First-principles data

Calculations on a free-standing 1.02 nm diameter [0001] nanowire of Ta2N in P-3m1 (30 atoms per repeat, as Ta20N10) with r2SCAN meta-GGA (remark: not checked against measurements; magnetic here, unlike the bulk, perhaps spuriously) yield an excess energy with respect to bulk at 0 K of 0.982 eV/atom and an energy relative to bulk, normalised to the nominal surface area (T = 0 K) of 3.01 J/m².

With r²SCAN on HSE06 geometries, we obtain for the Ti_Hf-F_O associate in HfZrO₄ in Pc, monoclinic (polar orthorhombic phase, Hf and Zr in alternate (001) planes, charge -1, spin 1, on the O site with 2 Hf and 1 Zr at a mean 2.11 Å, about C1 symmetry, nucleus: Ti with 6 O at 2.16 to 2.40 Å and 1 F at 2.19 Å, part of the defect and with the most spin) (remark: transition-metal guests' couplings missed their lab check; the orbital term is left out, and may be large; in a test radical the isotropic part was over 25% off the all-electron value) an axial component of the ⁴⁷Ti hyperfine tensor, (A∥ − a_iso)/2 of -2.20 MHz.

With RPBE at r²SCAN's lattice, we obtain for the Y_Zr-C_O associate in monoclinic ZrO₂ (charge +2, at a 3-fold site of O, C1 symmetry, local vibrational mode: the highest of 2, mainly a stretch of O-C) (remark: its lab check passed, but had no case like this) a vibrational frequency in the harmonic approximation of 1050 cm^-1.

With r2SCAN meta-GGA, we obtain for vacancy-mediated tantalum diffusion in cubic RuTi in Pm3̄m, cubic (begun from Ta on an Ru site and an Ru vacancy, lowest pair configuration with Ta relocated to an Ti site) (remark: this method missed its lab check; an upper bound) a Q at fixed vacancy concentration of 4.16 eV.

Calculations on Si-H bond cleavage in SiH(CH₃)₂-H, a cluster model of H-rich SiC or SiCO, by aqueous HF₂⁻ (3 additional explicit water molecules, 1 M etchant, direct pathway without adduct formation) with ωB97M-V/SMD//B3LYP-D4 (remark: this method missed its lab check) yield a relative electronic energy of the pre-reactive complex (separated reactants set to zero) of -17.5 kJ mol⁻¹, an electronic energy of the transition state relative to the separated reactants (Si-F forms, Si-H breaks and H transfer) of 60.1 kJ/mol and an electronic energy of the product complex relative to the isolated reactants of -74.7 kJ mol⁻¹.

With r2SCAN meta-GGA, we obtain for F-43m GaP containing 3.9×10²⁰ cm⁻³ of Zn_Ga defects (1.56% of Ga sites) (neutral dopants arranged periodically, fixed undoped r2SCAN cell, without spin-orbit interaction) (remark: not checked against measurements) a number of mobile holes per impurity atom of 1.

Calculations on the reaction Ir(chd)* → Ir(cyclo[CH₂CHCHCHCHCH])* + H* on Ir(100) (chd: 1,3-cyclohexadiene) with rev-vdW-DF2 yield a breaking C-H bond distance at the TS of 1.59 Å, a ν_imag of the transition state (magnitude, slab frozen) of 687 cm^-1, a net charge on the adsorbate at the saddle point (Bader partitioning) of -0.05 e and a change in forward activation energy on including zero-point energy of -0.21 eV.

With HSE06 hybrid DFT, we obtain for Zr on Bi's site in rhombohedral Bi2Te3 in R-3m (with the pure elements as reservoirs) (remark: a hybrid suits this metal reservoir poorly; not checked against measurements) a formation energy ΔE_f with the Fermi level at the center of the bandgap of -2.10 eV, an equilibrium charge state for a mid-gap Fermi level of 1 e and a formation energy at the VBM for charge state +1 of -2.53 eV.

With r²SCAN+rVV10//rev-vdW-DF2, we obtain for Rh(CH₂CHCH₂)₃* on CH₂CHCH₂-precovered Rh(211), 2.2 CH₂CHCH₂ nm⁻² (1.78 nm² of surface per periodic cell) (remark: the same calculation in rev-vdW-DF2 missed its lab check on clean surfaces; the slab's lower magnetic state isn't used) an E_ads (negative if bound) of -2.78 eV.

Calculations on Cu diffusion along the Σ13 (510)[001] symmetric tilt grain boundary in fcc Al with r2SCAN meta-GGA (remark: this method missed its lab check) yield a relative stability of substitutional Cu (energy above the lowest-energy Cu state there) of 0.00 eV, a relative stability of the Cu_Al–V_Al pair (energy above the most stable Cu state there) of 0.25 eV and a Cu interstitial(cy) energy relative to the Cu ground-state configuration there of 0.10 eV.

With r²SCAN+rVV10, we obtain for an O atom (in HMnO; bonded to H and Mn; accepting an H bond from O) of the adsorbed product of the step O-Mn(EtCp)* + H2O → O-Mn(OH)* + EtCpH (earlier: Mn(EtCp)2 binds at O-H and loses EtCp as EtCpH) on α-cristobalite SiO₂(101) with 4.9 Q³ silanols/nm² (0.61 nm⁻² coverage) (remark: the product may have lower forms) an O–H bond length of 0.96 Å, an O–Mn bond length of 1.90 Å, a H···A contact length of the accepted hydrogen bond (D = O) of 1.55 Å and a z coordinate relative to the highest non-hydrogen atom of the slab without adsorbate of 1.5 Å.

Calculations on a single Zn adatom on fully H-passivated 4H-SiC(0001), one H on every outermost Si atom with transition-state theory on r²SCAN+rVV10 (remark: this method missed its lab check on barriers; a barrier under about 0.01 eV isn't resolved; the prefactor is assumed, and may be tenfold off; only a scale, as the barrier is under 3 kT) yield an adatom hop rate per path along the easy diffusion direction at 25 °C of 5.5e+12 s⁻¹, an adatom hop rate per path along the easy diffusion direction at 100 °C of 7.1e+12 s⁻¹, an adatom hop rate per path along the easy diffusion direction at 250 °C of 1e+13 s⁻¹ and an adatom hop rate per path along the easy diffusion direction at 400 °C of 1.3e+13 s⁻¹.

Calculations on Co migration by the vacancy mechanism in AuAl2 in Fm-3m (on Al's site, paired with a vacancy of Al) with RPBE on r²SCAN geometries (remark: not checked against measurements; activation energies built on it missed their lab check) yield an E_m (3D) of 1.16 eV and a maximum saddle-point energy of the dopant-moving jumps, with the lowest dopant–vacancy pair as zero of 1.16 eV.

Calculations on a C atom (bonded to 3 H and O) of intact adsorbed MeOH on chlorine-passivated monoclinic HfO₂(1̄11), 2.3 terminal + 6.9 bridging Cl per nm² (0.76 nm⁻² coverage) with r²SCAN ΔSCF on r²SCAN+rVV10 geometries (remark: not checked against measurements) yield a C 1s BE shift referenced to C with 3 H and one O as bonded neighbours in methanol vapour of -0.18 eV, an initial-state part of the C 1s shift (relative to C bonded to 3 H and O in gaseous MeOH) of 1.33 eV and a final-state (screening) part of the C 1s shift (relative to C bonded to 3 H and O in gaseous MeOH) of -1.51 eV.

Calculations on atomic Si on the Nb(110) surface (1.6 Si atoms/nm², most stable site) with RPBE on rescaled rev-vdW-DF2 geometries (remark: the same calculation in rev-vdW-DF2 missed its lab check on pure metals) yield an adsorption energy of Si relative to elemental solid Si, negative if exothermic of -0.46 eV.

With HSE06 hybrid DFT, we obtain for Taᵢ in cubic Sc₂O₃ in Ia3̄, cubic (remark: a lower state may be missing; spin-orbit coupling matters here, and is left out; less sure for a partly filled d or f shell; the host's gap may be too narrow; this method missed its lab check) a (+/2+) defect level above the top of the valence band of 3.95 eV, a (+/2+) defect level below the bottom of the conduction band of 1.76 eV, a (0/+) defect level above the top of the valence band of 4.31 eV, a (0/+) defect level below the bottom of the conduction band of 1.40 eV, a (-/0) defect level above the top of the valence band of 5.14 eV and a (-/0) defect level below the bottom of the conduction band of 0.57 eV.

Calculations on Zn₂SnO₄ (P₄₁₂₂) containing 7.7×10²⁰ cm⁻³ substitutional Zr on Zn sites (3.12% site fraction) (neutral impurity under periodic boundary conditions, site surrounded by 6 O, site-symmetry group 2, cell held at the undoped r2SCAN lattice, without spin-orbit coupling) with LAK on r²SCAN geometries (remark: the same calculation in HSE06 missed its lab check; another form is close in energy, and other methods may prefer it) yield a calculated bandgap shift of the undoped host with the same number of added electrons and a uniform compensating background of -0.008 eV, an increase in the absorption threshold energy on adding the same number of electrons to the undoped host in jellium of 1.353 eV, a m*_opt (undoped host + jellium, same electron concentration) of 0.465 mₑ and an unscreened plasma frequency of the undoped host with the same number of electrons in a jellium background of 2.14 eV.

With HSE06 ΔSCF on r²SCAN geometries, we obtain for an O atom (of a hydroxyl; neighbours In at 2.18 Å (which has 6 O), In at 2.19 Å (6 O); H at 0.970 Å; 0.97 Å from the defect) at interstitial H (charge +1; as a hydroxyl; nearest metals In at 2.7 Å, In at 2.8 Å, Zn at 2.9 Å, Zn at 2.9 Å and Ga at 3.1 Å) in amorphous In-Ga-Zn-O (In:Ga:Zn = 1:1:2) (remark: a learned potential made the glass; without the cell's charged background, about 0.2 eV higher per unit of positive charge) an O 1s XPS binding energy shift vs. the mean over O atoms in the defect-free film of 1.00 eV.

With HISS, we obtain for Au_Al in AlN (total spin moment of 1 μB in the -1 charge state and 0 μB in the -2 charge state) (remark: the carrier changes its orbital on the way; from an extrapolated curve; such barriers missed their lab check, and real ones can be far lower) a classical barrier for hole capture at charge state -2 (configuration-coordinate diagram) of 1.79 eV.

Calculations on a C atom (in C4H11O3Si; bonded to 3 H and C; one of 2 alike) of the adsorbed product of the step O-Si(OEt)3* + H2O → O-Si(OH)(OEt)2* + EtOH (earlier: Si(OEt)4 binds at O-H and loses OEt as EtOH) on amorphous InGaZnO4 with 6.9 OH per nm² (coverage 0.86 per nm²) with HSE06 ΔSCF on r²SCAN+rVV10 geometries (remark: its lab check passed, but had no case like this; one small patch, and a learned potential made the glass; the surface is metastable, as it has a lower form; the product may have lower forms) yield a C 1s core-level binding energy (CLBE, from the surface's pre-adsorption vacuum level, aligned to one measured peak) of 289.20 eV.

With DFT (PBEsol), we obtain for the band of the antisymmetric N-H stretch of weakly hydrogen-bonded NH2 bonded to Si (3 modes per cell) at the reacting site before the step N-H* + SiPh(OMe)3 → N-SiPh(OMe)2* + MeOH on NH₂/NH-terminated β-Si₃N₄(0001) (6.0 NH₂ nm⁻², 6.0 NH nm⁻²) (cell covering 1.5 square nanometres) (remark: such values missed their lab check in r2SCAN+rVV10) an intensity-weighted ⟨ν̃_harm⟩ of 3509 cm^-1.

Calculations on Co_Ge in Ge (at the measured lattice, charge -2, spin 3/2, about Td symmetry, nucleus: Ge with 4 Ge at 2.44 to 2.46 Å, 10.11 Å from the atom with the most spin, mean of 12 alike) with r²SCAN on HSE06 geometries yield a ∫(ρ↑ − ρ↓) dV over the atom's Voronoi cell of 0.006 electrons.

With rev-vdW-DF2, we obtain for the reaction Co(iPr-amd)2* → Co(CH3CH(CH3)NC(CH2)NCH(CH3)CH3)(iPr-amd)* + H* on Si-terminated CoSi2(111) precovered with 0.7 iPr-amd per nm² (1.49 nm² cell, iPr-amd: N,N'-diisopropylacetamidinate) (remark: the barrier may be far too high, as the path may not begin at the reactant's lowest pose) a breaking C-H bond distance at the TS of 1.73 Å, a ν_imag of the transition state (magnitude, slab frozen) of 973 cm^-1, a net charge on the adsorbate at the saddle point (Bader partitioning) of -0.16 e and a change in forward activation energy on including zero-point energy of -0.32 eV.

Calculations on a surface O atom (bonded to H and 2 La; 0.1 Å above the adsorbate-free surface's top heavy atom) beside reacted HCOOH (split into CHO2 (on La) and H (on O)) on hydroxylated hexagonal La₂O₃(0001) (10.0 OH/nm²) (0.83 nm⁻² coverage) with PBEsol ΔSCF on r²SCAN+rVV10 geometries (remark: its lab check passed, but had no case like this; one of several forms of this termination; the surface is metastable, as it has a lower form; the substrate's O line converged slowly; other products may be lower; a little less sure, as it converged slowly) yield a binding energy offset of the oxygen 1s photoemission peak from the substrate's own peak of 1.82 eV.

With rev-vdW-DF2, we obtain for AlH2(dmap) adsorbed on Al-terminated NiAl(100) (dmap: 1-dimethylamino-2-propoxide) (remark: this method missed its lab check on binding energies) a ΔG_ads (harmonic approximation, 200 °C, 10 Pa) of -1.75 eV, a ΔG_ads (harmonic approximation, 300 °C, 10 Pa) of -1.45 eV and a ΔG_ads (harmonic approximation, 400 °C, 10 Pa) of -1.15 eV.

With HISS, we obtain for a Si dangling bond (backed by three Si) with added Cl near the interface of SiO2 on Si0.75Ge0.25(001) strained to Si (0.8 Å from interface 2 on the Si₀.₇₅Ge₀.₂₅ side) (remark: one site in one model; shallow levels aren't counted; a lower structure may be missing) a sole stable charge state within the Si₀.₇₅Ge₀.₂₅ band gap of 0.00 e.

Calculations on a Ga atom (with a share of the trapped electrons; neighbours O at 1.82, 1.88 and 1.93 Å; nearest metal Ga at 2.44 Å; 5.41 Å from the defect) at interstitial H (charge -1; as a hydroxyl; nearest metals Ga at 2.4 Å, Zn at 2.5 Å, Zn at 2.7 Å, Ga at 3.2 Å and Ga at 3.2 Å) in amorphous gallium zinc oxide with an atomic Ga:Zn ratio of 2:1 with LAK ΔSCF on r²SCAN geometries (remark: not checked against measurements; a learned potential made the glass; metals trap two of the electrons; without the cell's charged background, about 0.2 eV higher per unit of positive charge) yield a Ga 2p XPS binding energy shift vs. the mean over Ga atoms in the defect-free film of -0.83 eV.

Calculations on As on Si's site near the interface of pseudomorphic Si0.75Ge0.25 on Si(001) (2.1 Å into the Si₀.₇₅Ge₀.₂₅ from interface 1, site bonded to 4 Si) with TASK (remark: one site in one model; shallow levels aren't counted) yield a sole stable charge state within the Si₀.₇₅Ge₀.₂₅ band gap of 1 e.

Calculations on an O atom (bonded to 3 Ga; 3.91 Å from the defect) at an O vacancy (charge +2; the missing O was bonded to 1 In and 2 Ga; nearest metals In at 1.8 Å, Ga at 2.2 Å, Ga at 2.5 Å, In at 3.2 Å and Ga at 3.5 Å) in amorphous In-Ga-Zn-O (In:Ga:Zn = 1:4:1) with LAK on r²SCAN geometries (remark: such values missed their lab check; a learned potential made the glass; includes a lasting rearrangement of the glass) yield a ¹⁷O NMR quadrupolar coupling parameter C_Q of 4.55 MHz.

With RPBE, we obtain for a single H atom adsorbed on clean TiC(100) (remark: the same calculation in r2SCAN+rVV10 missed its lab check on barriers) an adatom migration barrier for hopping in the most favourable direction of 0.993 eV.

Calculations on the reaction chd* → cyclo[CH2CHCHCHCHCH]* + H* on Mo(110) precovered with 2.3 (Cp) per nm² (1.75 nm² cell, chd: 1,3-cyclohexadiene) with harmonic transition-state theory on rev-vdW-DF2 (remark: this method missed its lab check on clean surfaces' barriers; may be too fast, as any rise to the separated fragments isn't counted) yield a decadic logarithm of the forward rate coefficient in s⁻¹ at 200 °C of 12.3, a decadic logarithm of the forward rate coefficient in s⁻¹ at 300 °C of 12.5 and a decadic logarithm of the forward rate coefficient in s⁻¹ at 400 °C of 12.7.

Calculations on the reaction AlCH3(g) → AlCH3* (adsorption of a growth species) on H-covered InN(0001)-2×2 with N adatoms (1.30 nm² cell) with rev-vdW-DF2//r²SCAN+rVV10 (remark: not checked against measurements; a bond of the slab itself opens) yield an energy change on adsorption ΔE of -3.12 eV.